Relaxed structures from a DFT study of Al on Si's site next to C on Si's site in SiO2 (P3221)

They can include metastable forms and reference structures, such as a clean host or a free molecule. Learned potentials proposed many of the starting structures, and made any amorphous part.

A periodic cell (AlCO96Si46, charge -1), relaxed in HSE06:
144
Lattice="-12.2981 4.2602 0 -2.4596 -12.7805 0 7.3788 4.2602 10.8321" pbc="T T T"
Si -6.098 -10.49 0.018
Si -8.56 -6.277 0.047
Si -6.075 -2.021 0.008
O -7.07 -6.086 0.636
O -2.167 -6.101 0.618
O -11.941 -5.85 0.621
O -9.54 -1.799 0.628
O -4.621 -1.766 0.642
O -12.003 2.489 0.648
O -7.113 2.573 0.621
O -4.687 -10.219 0.705
O -4.618 -6.928 0.996
O -9.541 1.77 1.14
O -4.676 1.782 1.142
O -2.213 -10.935 1.169
O -9.534 -6.7 1.249
O -11.991 -2.521 1.171
O -7.077 -2.488 1.18
O -2.165 -2.476 1.156
Si -6.015 -6.604 1.742
Si -3.628 -10.739 1.816
Si -1.159 -6.549 1.792
Si -11.04 -6.402 1.794
Si -8.543 -2.261 1.805
Si -3.615 -2.242 1.809
Si -10.986 2.015 1.802
Si -6.124 2.04 1.774
O -11.555 -7.797 2.449
O -6.66 0.649 2.377
O -6.546 -7.946 2.468
O -1.672 -7.906 2.477
O -9.038 -3.635 2.469
O -4.113 -3.615 2.478
O -11.487 0.632 2.461
O -1.739 0.669 2.468
O -5.879 -5.461 2.879
O -1.074 -5.392 2.921
O -3.597 -9.644 3.019
O -10.937 -5.338 3.031
O -8.492 -1.127 2.95
O -3.578 -1.116 2.955
O 1.395 -1.122 2.951
O -6.031 3.131 2.955
Si -7.529 -8.535 3.606
Si -2.619 -8.531 3.622
Si -5.049 -4.289 3.603
Si -0.149 -4.259 3.594
Si -7.526 0.003 3.569
Si -2.653 0.025 3.614
Si -9.98 4.293 3.593
Si -9.957 -4.234 3.654
O -8.451 -7.369 4.216
O -1.1 -3.114 4.211
O -3.538 -7.374 4.262
O -6.028 -3.193 4.274
O -8.436 1.126 4.266
O -3.619 1.113 4.302
O 1.359 1.11 4.308
O -10.789 -3.05 4.358
O -6.526 -0.642 4.652
O -9.025 3.635 4.727
O -1.68 -9.146 4.781
O -9.002 -4.877 4.783
O -4.137 -4.897 4.786
O 0.759 -4.861 4.784
O -1.72 -0.623 4.759
O -4.217 3.597 4.814
Si -8.521 -6.279 5.397
Si -3.62 -6.276 5.433
Si -6.069 -2.005 5.379
Si -1.191 -2.006 5.381
Si -8.563 2.253 5.411
Si 1.277 2.253 5.435
Si 1.347 -6.182 5.497
Si -3.719 2.213 5.474
O -4.613 -1.785 6.028
O 0.252 -1.742 6.031
O -7.068 -6.077 6.051
O -2.165 -6.032 6.073
O -2.269 2.464 6.128
O 2.722 2.496 6.099
O -9.563 -1.56 6.23
O -7.157 2.476 6.154
O -2.174 -2.538 6.538
O 2.675 -2.517 6.506
O -7.092 6.001 6.531
O -4.622 -6.806 6.581
O 0.305 -6.726 6.606
O -7.105 -2.364 6.552
O -4.735 1.691 6.617
O 0.24 1.779 6.575
Si -6.078 -6.563 7.228
Si -1.159 -6.515 7.235
Si -3.625 -2.305 7.198
Si 1.253 -2.239 7.19
Si -1.206 1.995 7.243
Si 3.784 2.042 7.22
Si -8.467 -2.03 7.338
Si -6.175 1.931 7.317
O -4.126 -3.705 7.799
O -1.668 -7.904 7.871
O 0.704 -3.583 7.881
O -6.7 0.531 7.934
O -1.672 0.607 7.901
O 3.287 0.693 7.94
O -4.162 4.838 7.867
O 3.311 -7.675 7.983
O 1.375 -1.086 8.305
O 3.931 3.231 8.293
O -6.014 -5.439 8.367
O -1.115 -5.397 8.393
O -3.521 -1.186 8.358
O -6.038 3.075 8.446
O -1.111 3.134 8.382
O 3.971 -5.185 8.512
Si 2.365 -8.433 9.035
Si -5.122 -4.229 8.98
Si -0.2 -4.243 9.042
Si -2.616 -0.046 9.039
Si 2.336 -0.02 9.027
C -7.483 0.076 9.02
Si -5.084 4.226 9.043
Si -0.154 4.257 9.024
O 3.962 -3.139 9.424
O -6.029 -3.057 9.499
O 1.367 -7.375 9.718
O -1.158 -3.147 9.724
O -3.556 1.101 9.668
O 1.394 1.082 9.727
O -6.002 5.381 9.687
O -1.068 5.405 9.675
O -6.731 -0.341 10.018
O -4.19 -4.869 10.149
O 3.255 -0.749 10.126
O 0.761 -4.865 10.174
O -1.665 -0.639 10.198
O -4.135 3.605 10.19
O 0.782 3.6 10.162
O 5.723 3.638 10.168
Si 3.817 -2.149 10.707
Al -6.119 -1.839 10.722
Si -3.623 2.217 10.827
Si 6.226 2.264 10.826
Si -1.183 6.559 10.801

A periodic cell (AlCO96Si46, net moment 1 μB), relaxed in HSE06:
144
Lattice="-12.2981 4.2602 0 -2.4596 -12.7805 0 7.3788 4.2602 10.8321" pbc="T T T"
Si -8.547 -6.289 0.021
Si -3.537 -6.211 0.01
Si -10.993 -2.026 0.015
Si -1.131 -1.953 0.034
O -7.054 -6.077 0.601
O -11.884 -5.91 0.635
O -9.534 -1.799 0.644
O -4.623 -1.75 0.637
O -7.124 2.547 0.642
O -4.684 -10.256 0.658
O -2.151 -5.942 0.747
O -11.994 2.556 0.703
O -4.609 -6.882 0.993
O -9.55 1.747 1.137
O -4.68 1.737 1.089
O -2.215 -10.937 1.186
O -9.484 -6.758 1.239
O -12.008 -2.492 1.18
O -7.073 -2.512 1.154
O -2.155 -2.457 1.171
Si -6.03 -6.583 1.734
Si -3.65 -10.747 1.804
Si -10.981 -6.482 1.804
Si -8.526 -2.28 1.805
Si -3.615 -2.232 1.8
Si -10.976 2.013 1.827
Si -6.106 2.018 1.774
Si -1.136 -6.511 1.877
O -4.092 -3.635 2.424
O -11.511 0.624 2.449
O -6.621 0.643 2.439
O -11.514 -7.87 2.452
O -6.539 -7.929 2.453
O -1.693 -7.897 2.462
O -9.038 -3.652 2.467
O -1.75 0.661 2.458
O -5.887 -5.446 2.866
O -5.989 3.129 2.939
O -3.628 -9.629 2.984
O -10.901 -5.419 3.029
O -1.049 -5.411 3.043
O 1.44 -1.169 3.016
O -8.461 -1.149 2.951
O -3.586 -1.128 2.972
Si -7.519 -8.516 3.596
Si -2.638 -8.537 3.61
Si -9.979 -4.26 3.629
Si -5.027 -4.281 3.565
Si -0.124 -4.234 3.635
Si -7.524 -0.014 3.598
Si -2.658 0.023 3.613
Si -9.934 4.26 3.628
O -8.447 -7.355 4.217
O -5.993 -3.158 4.201
O -10.924 -3.103 4.243
O -3.545 -7.374 4.254
O -1.059 -3.085 4.255
O -8.462 1.103 4.276
O -3.616 1.128 4.292
O 1.411 1.095 4.32
O -6.586 -0.659 4.743
O -1.698 -9.174 4.754
O -9.041 -4.854 4.804
O -4.118 -4.88 4.751
O 0.812 -4.847 4.797
O -1.715 -0.598 4.765
O -8.971 3.621 4.772
O -4.195 3.627 4.806
Si -8.539 -6.263 5.403
Si -3.613 -6.258 5.411
Si 1.289 -6.255 5.408
Si -6.072 -2.05 5.373
Si -1.179 -1.966 5.41
Si -8.571 2.212 5.434
Si -3.663 2.249 5.444
Si 1.287 2.247 5.434
O -9.539 -1.787 6.04
O -7.087 -6.052 6.055
O -2.158 -6.027 6.052
O -4.642 -1.795 6.057
O 0.254 -1.687 6.084
O -2.213 2.485 6.091
O 2.724 2.528 6.107
O -7.155 2.344 6.198
O -7.093 -2.57 6.511
O 2.67 -2.527 6.544
O -7.105 6 6.539
O -4.621 -6.753 6.564
O 0.293 -6.753 6.571
O -2.174 -2.497 6.555
O -4.661 1.746 6.626
O 0.261 1.765 6.584
Si -6.07 -6.512 7.218
Si -1.167 -6.53 7.217
Si -8.543 -2.373 7.155
Si -3.626 -2.287 7.215
Si 1.243 -2.246 7.221
Si -1.187 2.004 7.241
Si 3.756 1.993 7.22
Si -6.071 2.032 7.318
O -9.033 -3.74 7.831
O -4.093 -3.691 7.835
O 3.239 0.6 7.848
O -1.677 -7.916 7.855
O 0.703 -3.619 7.855
O -1.691 0.63 7.906
O -4.108 4.884 7.881
O -6.427 0.642 8.201
O 3.685 -5.456 8.32
O -6.019 -5.39 8.36
O -1.116 -5.421 8.383
O -3.55 -1.153 8.365
O 1.381 -1.158 8.405
O -1.112 3.139 8.385
O 3.855 3.074 8.413
O -6.013 3.189 8.418
Si 2.319 -8.541 9.028
Si -0.202 -4.266 9.025
Si -5.112 -4.208 8.991
Si -2.624 -0.03 9.047
Si 2.31 -0.001 9.017
Si -0.163 4.273 9.022
Si -5.028 4.301 9.061
C -7.059 0.522 9.326
O -6.028 -3.012 9.483
O 4.247 -2.925 9.53
O 1.392 -7.374 9.628
O -1.147 -3.15 9.691
O -3.575 1.103 9.697
O 1.39 1.139 9.672
O -5.948 5.44 9.715
O -1.077 5.436 9.652
O -4.217 -4.854 10.186
O 0.761 -4.881 10.158
O -1.679 -0.648 10.198
O 3.264 -0.626 10.169
O -6.717 -0.306 10.174
O -4.116 3.62 10.197
O 0.763 3.634 10.181
O 5.714 3.669 10.206
Si 1.279 -6.264 10.801
Al -6.056 -1.913 10.796
Si 1.301 2.263 10.826
Si -1.192 6.559 10.809

A periodic cell (AlCO96Si46, charge -1), relaxed in HSE06:
144
Lattice="-12.2981 4.2602 0 -2.4596 -12.7805 0 7.3788 4.2602 10.8321" pbc="T T T"
Si -6.085 -10.492 0.023
Si -10.988 -2.044 -0.001
Si -6.063 -2.021 0.012
Si -8.547 -6.278 0.051
O -7.057 -6.087 0.641
O -2.155 -6.102 0.623
O -11.928 -5.851 0.626
O -9.527 -1.799 0.632
O -4.608 -1.767 0.646
O -7.1 2.571 0.625
O -4.673 -10.221 0.708
O -11.99 2.488 0.654
O -4.606 -6.929 1
O -9.528 1.769 1.144
O -4.662 1.782 1.148
O -2.199 -10.937 1.175
O -11.979 -2.521 1.175
O -7.064 -2.489 1.184
O -2.152 -2.477 1.16
O -9.521 -6.702 1.253
Si -6.002 -6.605 1.747
Si -3.615 -10.741 1.82
Si -1.146 -6.549 1.797
Si -11.027 -6.403 1.799
Si -8.529 -2.263 1.809
Si -3.603 -2.243 1.813
Si -10.973 2.013 1.807
Si -6.111 2.039 1.779
O -6.646 0.648 2.382
O -6.533 -7.947 2.472
O -1.659 -7.907 2.481
O -11.542 -7.799 2.453
O -9.025 -3.637 2.472
O -4.101 -3.616 2.481
O -11.474 0.63 2.465
O -1.726 0.668 2.473
O -5.866 -5.462 2.884
O -1.061 -5.393 2.926
O -3.585 -9.645 3.023
O -10.924 -5.34 3.035
O -8.478 -1.128 2.954
O -3.565 -1.117 2.959
O 1.409 -1.124 2.956
O -6.019 3.13 2.96
Si -7.516 -8.536 3.611
Si -2.606 -8.532 3.626
Si -5.036 -4.29 3.608
Si -0.136 -4.26 3.598
Si -7.513 0.001 3.574
Si -2.641 0.024 3.618
Si -9.966 4.292 3.598
Si -9.944 -4.235 3.658
O -8.437 -7.37 4.221
O -1.086 -3.115 4.215
O -3.524 -7.375 4.267
O -6.015 -3.194 4.279
O -8.423 1.125 4.27
O -3.607 1.111 4.306
O 1.373 1.109 4.313
O -10.776 -3.051 4.361
O -6.513 -0.644 4.658
O -9.011 3.634 4.731
O -1.667 -9.148 4.785
O -8.989 -4.878 4.788
O -4.124 -4.899 4.79
O 0.772 -4.862 4.789
O -1.708 -0.624 4.764
O -4.205 3.596 4.819
Si -8.507 -6.28 5.402
Si -3.606 -6.277 5.438
Si -6.056 -2.006 5.384
Si -1.178 -2.007 5.385
Si -8.55 2.251 5.415
Si 1.291 2.251 5.44
Si 1.36 -6.184 5.501
Si -3.706 2.212 5.478
O -4.6 -1.787 6.032
O 0.265 -1.743 6.036
O -7.055 -6.077 6.055
O -2.151 -6.033 6.077
O -2.255 2.463 6.132
O 2.736 2.495 6.103
O -9.55 -1.562 6.234
O -7.143 2.473 6.159
O -2.161 -2.539 6.542
O 2.688 -2.519 6.51
O -7.078 6 6.536
O -4.608 -6.806 6.586
O 0.319 -6.728 6.61
O -7.092 -2.366 6.557
O -4.721 1.69 6.622
O 0.254 1.778 6.58
Si -6.065 -6.563 7.233
Si -1.145 -6.517 7.239
Si -3.612 -2.306 7.202
Si 1.266 -2.24 7.194
Si -1.192 1.994 7.247
Si 3.798 2.041 7.225
Si -8.454 -2.031 7.342
Si -6.161 1.93 7.322
O -4.113 -3.706 7.804
O -1.656 -7.905 7.875
O 0.717 -3.584 7.885
O -6.684 0.53 7.942
O -1.659 0.606 7.906
O 3.301 0.692 7.944
O -4.148 4.838 7.872
O 3.324 -7.675 7.989
O 1.389 -1.087 8.31
O 3.945 3.23 8.298
O -6.001 -5.44 8.372
O -1.101 -5.398 8.398
O -3.508 -1.188 8.362
O -6.025 3.075 8.45
O -1.098 3.133 8.387
O 3.983 -5.183 8.514
Si 2.377 -8.434 9.04
Si -5.108 -4.229 8.985
Si -0.187 -4.244 9.047
Si -2.603 -0.047 9.043
Si 2.349 -0.021 9.031
C -7.471 0.075 9.025
Si -5.071 4.225 9.047
Si -0.141 4.256 9.028
O 3.975 -3.139 9.428
O -6.016 -3.057 9.504
O 1.379 -7.377 9.723
O -1.145 -3.149 9.728
O -3.543 1.099 9.673
O 1.407 1.082 9.73
O -5.988 5.381 9.692
O -1.055 5.405 9.679
O -6.721 -0.343 10.024
O 3.268 -0.749 10.131
O -4.177 -4.869 10.154
O 0.775 -4.865 10.178
O -1.652 -0.641 10.202
O -4.122 3.604 10.194
O 0.794 3.6 10.166
O 5.736 3.637 10.173
Si 3.829 -2.149 10.711
Al -6.106 -1.841 10.727
Si 6.239 2.263 10.831
Si -1.17 6.558 10.806
